## amorphous TiO2 film surface with an areal OH density of 4.1/nm², tricarbonyl(2,3-dimethylbutadiene)ruthenium adsorbed, 1.46 nm² cell
r2SCAN+rVV10 results
remark: one patch of a glass that a learned potential made
nearest-neighbour distance from the molecule's O to surface H: 2.16 Å
net molecular charge in the adsorbed state (Bader partitioning): 0.01 e

## NbRh (Pmma, no. 51), (100) top surface, current along [010], single crystal with fully diffuse surfaces
PBEsol + a Boltzmann size-effect model results
remark: not checked against measurements; its bulk resistivity comes from a calculation that missed its lab check; the lattice has imaginary phonons at 295 K in one or more functionals
thin-film resistivity at 295 K and 5 nm thickness: 35.8 uOhm cm
thin-film resistivity at 295 K and 10 nm thickness: 33.5 uOhm cm
thin-film resistivity at 295 K and 20 nm thickness: 32.4 uOhm cm

## amorphous phase of In-Ga-Zn-O with 3:2:1 cation stoichiometry, In atom (bonded to 6 O; to 5 O without the defect; 2.45 Å from the defect) at interstitial H (charge +1; as a hydroxyl; nearest metals In at 2.4 Å, In at 2.6 Å, Ga at 2.6 Å, Ga at 2.6 Å and Zn at 2.7 Å)
HSE06 on r2SCAN geometries results
remark: such values missed their lab check, which had only other elements; a learned potential made the glass
QCC C_Q for In-115: -247 MHz

## Ti (titanium) (P63/mmc, no. 194), bound vacancy–fluorine pair, vacancies in equilibrium, under 1 bar each of HF and H2, if no compound forms
RPBE on rescaled r2SCAN geometries results
remark: not checked against measurements
log10 of the equilibrium concentration of dissolved F in atoms per host atom at 100 °C: -16.9
log10 of the equilibrium concentration of dissolved F in atoms per host atom at 400 °C: -11.0
log10 of the equilibrium concentration of dissolved F in atoms per host atom at 800 °C: -8.2

## elementary step CH3C(CH)OH* + * → CH2C(CH)OH* + H* on Ru(10-15)
r2SCAN+rVV10//rev-vdW-DF2 results
remark: the same calculation in rev-vdW-DF2 missed its lab check
energy barrier for the surface reaction from the adsorbed initial state: 0.47 eV

## γ-indium(II) selenide (R3m, no. 160), substitutional B on the Se site (B_{Se}), on the 3a site with 3 In neighbours at a mean 2.65 Å
HSE06 results
most positive stable charge: 0.00 e
lowest stable charge state: -1 e

## a 3-layer stack of GaS in AbbA BccB CbbC stacking, sites lettered from the bottom, anions in capitals
HSE06 on r2SCAN+rVV10 geometries results
remark: not checked against measurements
calculated energy gap: 2.65 eV

## chlorine-passivated (2×1) reconstruction of the germanium (001) surface, outside the reaction site, reaction SiH3CH3(g) → SiH2CH3* + H* (dissociative adsorption) at the two atoms of one dimer (bare Ge and bare Ge), 2.56 nm² cell
transition-state theory on HSE06-D3(BJ)//r2SCAN+rVV10 results
remark: r2SCAN+rVV10 missed its lab check on barriers
log10 of the reaction rate per free site in s⁻¹ from the gas at 1 Torr and 300 °C: 3.3
log10 of the reaction rate per free site in s⁻¹ from the gas at 1 Torr and 400 °C: 3.1
log10 of the reaction rate per free site in s⁻¹ from the gas at 1 Torr and 500 °C: 2.9
log10 of the surface reaction rate constant in s⁻¹, starting from the adsorbed state, at 300 °C: 5.8
log10 of the surface reaction rate constant in s⁻¹, starting from the adsorbed state, at 400 °C: 6.8
log10 of the surface reaction rate constant in s⁻¹, starting from the adsorbed state, at 500 °C: 7.6

## O-site vacancy in amorphous quaternary In–Ga–Zn–O, In:Ga:Zn = 5:1:3, mean over samples, Fermi level at the conduction band minimum, against ½O2
r²SCAN results
remark: a learned potential made the glass; not checked against measurements
ΔE_f(min) + ΔE_m(long-range) for charge state +2: 2.74 eV

## the reaction cyclo[C(CH2CH3)CH2CH2CH2CH]* → cyclo[C(CH2CH3)CH2CH2CHCH]* + H* on Ni-terminated δ-Ni2Si(100) (axes b < a < c)
rev-vdW-DF2 results
remark: not checked against measurements
reaction energy for separately adsorbed reactants and products: 0.37 eV

## AlN(10-10), with one F on each top Al and one H on each top N, after adsorbing 8.6 HF per nm², 0.93 nm² cell
r2SCAN+rVV10 results
remark: a rebuilt layer, which a real surface needn't reach; from a provisional projection
average F–Al ICOHP of added F bonded to 1 Al: -7.07 eV
mean ICOBI per F–Al bond, added F with 1 Al neighbours: 0.57

## elementary step CCCC(ads) → CCC(ads) + C(ads) on tetragonal WSi2(112) with Si termination
harmonic transition-state theory on optB88-vdW//rev-vdW-DF2 results
remark: the same calculation in rev-vdW-DF2 missed its lab check on barriers; the surface itself rearranges; the barrier may be too low, as DFT didn't follow the whole path; the barrier may be far too high, as the path may not begin at the reactant's lowest pose
log10 of the forward rate constant in s⁻¹ at 200 °C: -1.6
log10 of the forward rate constant in s⁻¹ at 300 °C: 1.1
log10 of the forward rate constant in s⁻¹ at 400 °C: 3.1
common logarithm of the rate constant of the back reaction in s⁻¹ per site, at 300 °C and unit coverages: 1.5

## the sublimation Zr2(C8H14NO2)2(OiPr)6(s) → Zr2(C8H14NO2)2(OiPr)6(g) (C8H14NO2 has SMILES COCCN=C(C)C=C(C)[O-]), molecular crystal, space group P-1, 1 formula unit per primitive cell
r2SCAN-D4//rev-vdW-DF2 results
remark: the same calculation in rev-vdW-DF2 missed its lab check on differences between like compounds
sublimation energy at 0 K without ZPE: 168.3 kJ/mol
heat of sublimation at 298 K (approximated as static energy − 2RT): 163.3 kJ/mol
van der Waals (D4) contribution to the static-lattice sublimation energy: 126.6 kJ/mol

## TiN (titanium(III) nitride) (Fm-3m, no. 225), in shear on (001) along [100], other stresses relaxed
RPBE results
shear force per unit deformed area at 21% shear strain: 30.5 GPa
shear force per unit deformed area at 24.5% shear strain: 33.3 GPa
shear force per unit deformed area at 28% shear strain: 34.0 GPa
shear force per unit deformed area at 29.8% shear strain: 33.6 GPa
shear force per unit deformed area at 31.5% shear strain: 32.3 GPa

## amorphous HfO2 film surface with an areal OH density of 6.7/nm², reaction O-H* + Ru(C6H6)(chd) → O-Ru(C6H6)(chd·H)* (Ru(C6H6)(chd) = (benzene)(1,3-cyclohexadiene)ruthenium), 1.19 nm² cell, gas at 10 Pa
transition-state theory on rev-vdW-DF2//r2SCAN+rVV10 results
remark: this method missed its lab check on sticking probabilities; a lower path may exist; one patch of a glass that a learned potential made; the product can fall back, so it assumes a further step that takes 1 s
log10 of the net rate per site in s⁻¹ at 150 °C, for this reaction in the absence of competing ones: -10.7
log10 of the net rate per site in s⁻¹ at 250 °C, for this reaction in the absence of competing ones: -11.6
log10 of the net rate per site in s⁻¹ at 350 °C, for this reaction in the absence of competing ones: -12.1
log10 of the net rate per site in s⁻¹ at 450 °C, for this reaction in the absence of competing ones: -12.5

## gas-phase reaction cyclo[C(CH3)(SiH3)CHCHCHCH] → MeCp + SiH3
ωB97M(2)//PBE0-D3(BJ) results
reaction enthalpy Δ_rH at T = 298 K: 284.5 kJ/mol